First-principles data

Calculations on tungstic oxide (Pm-3m) (+2.4% (111) biaxial strain) with HSE06 (remark: without LO-TO splitting) yield an ω_max(Γ) of 570 cm^-1.